Calculated properties

Formula, System, Functional, Remark, Result
AlCl3* → AlCl2* + Cl* on Rh(211), -, r2SCAN+rVV10//rev-vdW-DF2, the same calculation in rev-vdW-DF2 missed its lab check; it probably has a faster way to split; the slab's lower magnetic state isn't used, "intrinsic activation energy of the surface step, from the adsorbed reactant 0.02 eV; apparent activation barrier, referenced to the gas-phase reactant -3.52 eV"
the reaction CpH* → (Cp)* + H* on Mo(110), -, optB88-vdW//rev-vdW-DF2, the same calculation in rev-vdW-DF2 missed its lab check, "intrinsic activation energy of the surface step, from the adsorbed reactant 0.32 eV; apparent activation barrier, referenced to the gas-phase reactant -2.04 eV"
reaction Ru(chd)(CO)3* → Ru(CO)3* + chd* on Ru(0001), "chd: 1,3-cyclohexadiene", RPBE//rev-vdW-DF2, "only an estimate, as no saddle converged", "intrinsic activation energy of the surface step, from the adsorbed reactant 1.98 eV; apparent activation barrier, referenced to the gas-phase reactant 0.79 eV"
the reaction BHOC(CF3)(CHC(CF3)(O))* → BOC(CF3)(CHC(CF3)(O))* + H* on Ir(211), -, RPBE//rev-vdW-DF2, -, "intrinsic activation energy of the surface step, from the adsorbed reactant 0.33 eV"
HN(CH3)2* decomposition to N(CH3)2* + H* on the Si termination of C49-TiSi2(021) in the a < c < b cell setting, -, RPBE//rev-vdW-DF2, -, "intrinsic activation energy of the surface step, from the adsorbed reactant 1.23 eV; apparent activation barrier, referenced to the gas-phase reactant 0.77 eV"
"*SiBrI2 → *SiI2 + *Br on t-MoSi2(112) (tetragonal phase, Si-terminated)", -, r2SCAN+rVV10//rev-vdW-DF2, the same calculation in rev-vdW-DF2 missed its lab check; the surface itself rearranges, "intrinsic activation energy of the surface step, from the adsorbed reactant 0.56 eV"
reaction Al(CH3CH(CH2)CH3)2(EtCp)* → Al(CH3CH(CH2)CH3)(EtCp)* + CH3CH(CH2)CH3* on Al/Co-terminated CoAl(110), -, RPBE//rev-vdW-DF2, the program warned about an electronic state, "intrinsic activation energy of the surface step, from the adsorbed reactant 0.26 eV; apparent activation barrier, referenced to the gas-phase reactant -0.06 eV"
CH3C(CH)CH2* → CH3C(CH)CH* + H* on W(110), -, rev-vdW-DF2, this method missed its lab check, "intrinsic activation energy of the surface step, from the adsorbed reactant 0.33 eV"